Simulation summary

compound, space group, case, method, remark, result
orthorhombic LiSr2NH2, "Pnma, orthorhombic", -, r2SCAN, -, phonon cutoff frequency 897 1/cm; maximum longitudinal phonon frequency at the Gamma point 897 1/cm; centroid of the phonon DOS 391 1/cm; Debye temperature θD from the average phonon frequency 750 K; largest phonon DOS gap 30 1/cm; zero-point vibrational energy (ZPVE) 72.7 meV per atom
BiSbTe3, R3m, electrons, HSE06 + spin-orbit coupling, -, largest ratio of power factor to scattering time at 600 K with a thermopower of at least 100 μV/K in magnitude 10 ×10¹⁰ W/(m K² s); largest ratio of power factor to scattering time at 900 K with a thermopower of at least 100 μV/K in magnitude 15 ×10¹⁰ W/(m K² s)
orthorhombic Sr2ScAlS5, "Cmc21, orthorhombic", absolute temperature 300 K, r2SCAN, -, "κL,a 4.4 W/m·K; κL along b 1.4 W/m·K; lattice thermal conductivity along the c axis 1.6 W/m·K"
alpha-vanadium pentoxide, -, valence-band holes, r2SCAN + spin-orbit coupling, -, largest ratio of power factor to scattering time at 300 K 18 ×10¹⁰ W/(m K² s); largest ratio of power factor to scattering time at 600 K 42 ×10¹⁰ W/(m K² s); largest ratio of power factor to scattering time at 900 K 56 ×10¹⁰ W/(m K² s)
rhombohedral Sn2P2S6 (tin thiohypodiphosphate), "R-3, rhombohedral", -, r2SCAN+rVV10 and r2SCAN, -, Fröhlich coupling constant α for electrons 2.87; electron polaron binding energy Ep 61 meV; dimensionless Fröhlich hole–phonon coupling constant 2.23; hole-polaron binding energy Eb 49 meV; m_pol (holes) 1.1 m₀; mean energy of the longitudinal polar phonons 22 meV
inverse perovskite Ti3InC, -, -, r2SCAN, -, ħω_ph at 50% of cumulative ρ(77 K) 14 meV
O3-sodium chromite, -, -, r2SCAN+U, -, square root of the per-axis mean-square displacement (MSD) of Na at 298 K 0.085 angstrom; square root of the per-axis mean-square displacement (MSD) of Cr at 298 K 0.055 angstrom; square root of the per-axis mean-square displacement (MSD) of O at 298 K 0.065 angstrom
orthorhombic Na2CuP, "Cmcm, orthorhombic", -, r2SCAN + spin-orbit coupling, "The undoped crystal's own electrons and holes change the coefficient by 10 μV/K or more up to 10¹⁹ per cm³ at 900 K, and the second set's often at heavier doping and lower temperature too. Those values hang on the gap, and on giving electrons and holes the same relaxation time. r2SCAN usually makes a gap too narrow. HSE06 gives these bands a gap of 1.31 eV", undoped thermopower at 600 K with ∇T along a -186 uV/K; undoped thermopower at 900 K with ∇T along a -215 uV/K; thermoelectric power of the undoped crystal parallel to the b axis at 600 K -284 uV/K; thermoelectric power of the undoped crystal parallel to the b axis at 900 K -262 uV/K; Seebeck coefficient Sc of the undoped material at 600 K -392 uV/K; Seebeck coefficient Sc of the undoped material at 900 K -274 uV/K
La2N2S, C2/c, electrons, HSE06 + spin-orbit coupling, -, S at carrier concentration 1e+18 cm⁻³ and T = 900 K -721 uV/K; S at carrier concentration 1e+19 cm⁻³ and T = 900 K -543 uV/K; S at carrier concentration 1e+20 cm⁻³ and T = 900 K -348 uV/K; S at carrier concentration 1e+21 cm⁻³ and T = 900 K -163 uV/K
orthorhombic PNF2, "Cmc21, orthorhombic", -, r2SCAN+rVV10, -, averaged P self-IFC 1004 N/m; averaged N self-IFC 567 N/m; averaged F self-IFC 250 N/m
monoclinic Ag2In2Te3S, "C2, monoclinic", -, HSE06 + spin-orbit coupling, -, carrier concentration n = p in the undoped material at 600 K 1.2e+15 cm^-3; carrier concentration n = p in the undoped material at 900 K 5.5e+16 cm^-3
TlDyTe2, R-3m, electrons, HSE06, -, S at carrier concentration 1e+18 cm⁻³ and T = 900 K -616 uV/K; S at carrier concentration 1e+19 cm⁻³ and T = 900 K -516 uV/K; S at carrier concentration 1e+20 cm⁻³ and T = 900 K -320 uV/K; S at carrier concentration 1e+21 cm⁻³ and T = 900 K -128 uV/K
tetragonal Sr2CuRhO6, "I4/m, tetragonal", absolute temperature 300 K, r2SCAN, -, heat-carrier mean free path (median) 6.3 nm; v_median of heat-carrying phonons 2.5 km/s; median heat-carrier lifetime 2.5 ps
cubic CoScTe, "F-43m, cubic", absolute temperature 300 K, r2SCAN, -, frequency below which phonons contribute 50% of κL 94 1/cm; frequency below which phonons contribute 90% of κL 146 1/cm
hexagonal Na2OsO4, "P-62m, hexagonal", -, r2SCAN + spin-orbit coupling, "The undoped crystal's own electrons and holes change the coefficient by 10 μV/K or more up to 10¹⁹ per cm³ at 600 K and up to 10²⁰ at 900 K, and the second set's often at heavier doping and lower temperature too. Those values hang on the gap, and on giving electrons and holes the same relaxation time. r2SCAN usually makes a gap too narrow. HSE06 gives these bands a gap of 1.79 eV", "σaa/τ at zero doping and T = 300 K 3.5e-05 ×10¹⁸ per Ω m s; σaa/τ at zero doping and T = 600 K 0.0088 ×10¹⁸ per Ω m s; σaa/τ at zero doping and T = 900 K 0.061 ×10¹⁸ per Ω m s; conductivity-to-relaxation-time ratio (undoped, c direction, 300 K) 0.0014 ×10¹⁸ per Ω m s; conductivity-to-relaxation-time ratio (undoped, c direction, 600 K) 0.56 ×10¹⁸ per Ω m s; conductivity-to-relaxation-time ratio (undoped, c direction, 900 K) 4.8 ×10¹⁸ per Ω m s"
cubic thulium dihydride, -, -, r2SCAN, -, vibrational free energy F_vib at T = 50 K 140 meV per atom; vibrational free energy F_vib at T = 100 K 138 meV per atom; vibrational free energy F_vib at T = 200 K 129 meV per atom; vibrational free energy F_vib at T = 298 K 116 meV per atom; vibrational free energy F_vib at T = 600 K 54 meV per atom; vibrational free energy F_vib at T = 1000 K -70 meV per atom
brownmillerite Ca2MnGaO5, "Pnma, orthorhombic", -, r2SCAN+U, without LO-TO splitting, maximum zone-center phonon frequency (no LO-TO splitting) 705 1/cm
trigonal PbBAsO5, "P31, trigonal", -, r2SCAN, -, √⟨u_c²⟩ of O at 298 K 0.101 angstrom; rms vibrational amplitude of oxygen in a direction perpendicular to c at 298 K 0.123 angstrom
rhombohedral NaLuS2 (sodium lutetium sulfide), "R-3m, rhombohedral", -, r2SCAN, -, E above hull 0.0 meV per atom; atomisation energy per atom 4.93 eV atom⁻¹; volumetric mass density 5.04 g/cc
rhombohedral AgMgF3, "R-3c, rhombohedral", -, r2SCAN, has imaginary modes, electronic contribution to the dielectric constant 2.58; ionic permittivity 6.65; real part of the refractive index 1.61; linear birefringence 0.001; below-gap reflectance 0.054; clamped-ion polarisability 4.90 Å³ per formula unit
orthorhombic K2SnO3 (potassium stannate), "Pnma, orthorhombic", absolute temperature 300 K, r2SCAN, -, frequency below which phonons contribute 50% of κL in 100 nm grains 77 1/cm; frequency below which phonons contribute 90% of κL in 100 nm grains 474 1/cm
NiSnF4, P-1, -, r2SCAN+U, -, averaged Ni self-IFC 222 N/m; averaged Sn self-IFC 131 N/m; averaged F self-IFC 98 N/m
Cs2Cu3ZrF12, R-3m, -, r2SCAN and HSE06, -, "ωLO,max 603 1/cm"
BaAsSe2, C2, -, r2SCAN+rVV10, has imaginary modes, lowest phonon frequency ω_min (imaginary shown as negative) -21 1/cm; phonon cutoff frequency 265 1/cm; maximum longitudinal phonon frequency at the Gamma point 265 1/cm